Simulation summary

HSE06 gives Ga-site Pb (Pb_Ga) in zinc-blende gallium arsenide (space group F-43m, no. 216) (charge state +1) (remark: from a small supercell, whose images affect the defect strongly) a shortest Pb–As distance around Pb (×4) of 2.65 Å and a Pb–As stretching force constant for the 4 nearest As neighbors of 6.9 eV/Å².